First-principles data

Task: estimate the transition-state theory on optB88-vdW//r2SCAN+rVV10 result for bis(ethylbenzene)molybdenum adsorbed on a full inhibitor layer of bis(dimethylamino)dimethylsilane (bound by SiMe2(NMe2)2 → SiC6H17N2* + ½ H2; 2.0 per nm²), less one molecule per cell, on bare Mo(110) (1.54 nm² cell) (remark: not checked against measurements; a structure isn't fully relaxed; with estimated vibrations).
Answer: kB T² d ln k_des/dT for molecular desorption at 250 °C 2.44 eV, log10[k_des,mol (s⁻¹)] at 150 °C -10.0, log10[k_des,mol (s⁻¹)] at 250 °C -4.4 and log10[k_des,mol (s⁻¹)] at 350 °C -0.7

Task: estimate the ωB97X-D3(BJ) result for gaseous InMe(tBu)⁻ (singlet, anion of: (tert-butyl)(methyl)indium).
Answer: stockholder (Hirshfeld) charge on In -0.11 e, methyl ligand Hirshfeld charge q(Me) -0.40 e and Hirshfeld partial charge of the t-Bu group -0.49 e

Task: estimate the RPBE ΔSCF on r2SCAN+rVV10 geometries result for a surface Ir atom (bonded to H, O and 9 Ir; 1.2 Å below the adsorbate-free surface's top heavy atom; one of 2 alike) beside reacted trisilylamine (split into H4NSi3 (on Ir and O) and 5 × H (on Ir)) on Ir(111), with a quarter layer of O in fcc hollows (2×2) (coverage 0.98 per nm²) (remark: its lab check passed, but had no case like this; other products may be lower).
Answer: Ir 4f7/2 core-level binding energy (CLBE, Fermi-level reference, aligned to one measured peak) 60.71 eV and Ir 4f7/2 BE shift from the substrate signal -0.10 eV

Task: estimate the LAK ΔSCF on r2SCAN geometries result for a Zn atom (with a share of the trapped electrons; neighbours O at 1.96, 1.99 and 2.30 Å; nearest metal Zn at 2.42 Å; 3.77 Å from the defect) at interstitial H (charge -1; as a hydroxyl; nearest metals Zn at 2.6 Å, In at 2.7 Å, In at 2.7 Å, In at 2.8 Å and Zn at 3.0 Å) in In-Ga-Zn oxide (amorphous, 2:1:2 metal atomic ratio) (remark: not checked against measurements; a learned potential made the glass; metals trap two of the electrons, and in HSE06 such forms are almost never as stable as charge +1; includes a lasting rearrangement of the glass; without the cell's charged background, about 0.2 eV higher per unit of positive charge).
Answer: ΔEB(Zn 2p) with respect to the pristine-film Zn average 0.24 eV